Calculated properties

When CdAl4As4S (space group R3m) is calculated with r²SCAN+rVV10, the ρ_calc is 3.97 g cm⁻³, the formation energy with respect to competing phases is -11 meV atom⁻¹ and the cohesive energy is 3.82 eV atom⁻¹.

When Ca4S3 (space group R-3m) is calculated with rev-vdW-DF2, the ρ_calc is 2.39 g cm⁻³, the formation energy with respect to competing phases is 42 meV atom⁻¹ and the total density of states (TDOS) at E_F is 0.24 per eV per atom.

We ran r²SCAN+rVV10 on NaTbP2S6 (space group P-1) and found that its ρ_calc is 3.28 g cm⁻³ and its formation energy with respect to competing phases is -34 meV atom⁻¹.

We ran r²SCAN on AlB2-type CaSi2 and found that its ρ_calc is 2.62 g cm⁻³, its cohesive energy is 4.14 eV atom⁻¹ and its total density of states (TDOS) at E_F is 0.508 per eV per atom. Experiment gives CaSi2 (C12, R-3m) a density of 2.5 g/cm³.

We ran r²SCAN+rVV10 on TaV3Se8 (space group P-6m2) and found that its ρ_calc is 6.37 g cm⁻³, its formation energy with respect to competing phases is 29 meV atom⁻¹, its cohesive energy is 4.60 eV atom⁻¹ and its total density of states (TDOS) at E_F is 0.15 per eV per atom.

We ran r²SCAN+rVV10 on Cd4ZnO5 (space group R3m) and found that its ρ_calc is 6.52 g cm⁻³, its formation energy with respect to competing phases is 139 meV atom⁻¹ and its cohesive energy is 3.37 eV atom⁻¹.

We ran r²SCAN on CuIn (space group Pnma) and found that its ρ_calc is 8.54 g cm⁻³, its formation energy with respect to competing phases is 69 meV atom⁻¹, its cohesive energy is 3.14 eV atom⁻¹ and its total density of states (TDOS) at E_F is 0.33 per eV per atom.

We ran r²SCAN on Y3Zn4Al7 (space group C2/m) and found that its ρ_calc is 4.63 g cm⁻³, its formation energy with respect to competing phases is 17 meV atom⁻¹, its cohesive energy is 3.55 eV atom⁻¹ and its total density of states (TDOS) at E_F is 0.38 per eV per atom.

When Ti2PbC (space group P6_3/mmc) (treated as non-magnetic) is calculated with r²SCAN, the ρ_calc is 8.39 g cm⁻³, the cohesive energy is 5.63 eV atom⁻¹ and the total density of states (TDOS) at E_F is 0.513 per eV per atom. When Ti2PbC (P63/mmc) is measured, the density is 8.55 g/cm³ (theoretical density from lattice parameters).

We ran r²SCAN on Sc2CuGa8 (space group P4/mmm) and found that its ρ_calc is 6.42 g cm⁻³, its formation energy with respect to competing phases is 18 meV atom⁻¹, its cohesive energy is 3.53 eV atom⁻¹ and its total density of states (TDOS) at E_F is 0.34 per eV per atom.

We ran r²SCAN+rVV10 on AgBiBr4 (space group P2/m) and found that its ρ_calc is 5.67 g cm⁻³, its formation energy with respect to competing phases is 16 meV atom⁻¹ and its cohesive energy is 2.61 eV atom⁻¹.

We ran GGA-PBEsol on SrMg2Ag4 (space group I4/mmm) and found that its ρ_calc is 6.53 g cm⁻³, its formation energy with respect to competing phases is 16 meV atom⁻¹ and its total density of states (TDOS) at E_F is 0.38 per eV per atom.

We ran r²SCANh on SrCu2As2 (space group I4/mmm) and found that its ρ_calc is 6.43 g cm⁻³ and its formation energy with respect to competing phases is 8 meV atom⁻¹.

We ran r²SCAN on Sc2Pt4Al3 (space group Cmce) and found that its ρ_calc is 10.62 g cm⁻³, its formation energy with respect to competing phases is 31 meV atom⁻¹, its cohesive energy is 5.82 eV atom⁻¹ and its total density of states (TDOS) at E_F is 0.41 per eV per atom.

We ran r²SCAN on Hf12Zr24C36O (space group P2/m) (treated as non-magnetic) and found that its ρ_calc is 8.49 g cm⁻³, its cohesive energy is 7.74 eV atom⁻¹ and its total density of states (TDOS) at E_F is 0.155 per eV per atom.

When MgNi5As2 (space group P2_1/m) is calculated with r²SCAN, the ρ_calc is 7.54 g cm⁻³, the formation energy with respect to competing phases is 74 meV atom⁻¹, the cohesive energy is 4.06 eV atom⁻¹ and the total density of states (TDOS) at E_F is 0.54 per eV per atom.

When CuAlOSe (space group P4/nmm) is calculated with r²SCAN, the ρ_calc is 5.01 g cm⁻³, the formation energy with respect to competing phases is 244 meV atom⁻¹ and the cohesive energy is 4.64 eV atom⁻¹.

We ran r²SCAN on Lu2RuSn2 (space group Pbam) and found that its ρ_calc is 10.11 g cm⁻³, its formation energy with respect to competing phases is 77 meV atom⁻¹, its cohesive energy is 4.89 eV atom⁻¹ and its total density of states (TDOS) at E_F is 0.41 per eV per atom.

We ran r²SCAN on HfZr3BN3 (space group Pm-3m) and found that its ρ_calc is 8.39 g cm⁻³, its formation energy with respect to competing phases is 46 meV atom⁻¹, its cohesive energy is 7.15 eV atom⁻¹ and its total density of states (TDOS) at E_F is 0.29 per eV per atom.

We ran r²SCAN on chalcopyrite ZnSnP2 (space group I-42d) and found that its ρ_calc is 4.52 g cm⁻³, its formation energy with respect to competing phases is -26 meV atom⁻¹ and its cohesive energy is 3.15 eV atom⁻¹. Measurements on ZnSnP2 (I-42d) find a density of 4.52 g/cm³ (chalcopyrite, 298 K, X-ray).

We ran r²SCAN on Nb8CrRh23 (space group P4/mmm) and found that its ρ_calc is 11.34 g cm⁻³, its formation energy with respect to competing phases is 11 meV atom⁻¹, its cohesive energy is 6.18 eV atom⁻¹ and its total density of states (TDOS) at E_F is 0.50 per eV per atom.

We ran r²SCAN on Ba3MgIr2O9 (space group P6_3/mmc) and found that its ρ_calc is 7.86 g cm⁻³, its formation energy with respect to competing phases is 6 meV atom⁻¹, its cohesive energy is 5.32 eV atom⁻¹ and its total density of states (TDOS) at E_F is 0.18 per eV per atom.

We ran r²SCAN on Sc30C40O (space group Pm) (treated as non-magnetic) and found that its ρ_calc is 3.60 g cm⁻³, its cohesive energy is 6.63 eV atom⁻¹ and its total density of states (TDOS) at E_F is 0.148 per eV per atom.

We ran r²SCAN+rVV10 on InSbTe4 (space group Cmc2_1) and found that its ρ_calc is 5.64 g cm⁻³, its formation energy with respect to competing phases is 114 meV atom⁻¹ and its cohesive energy is 2.67 eV atom⁻¹.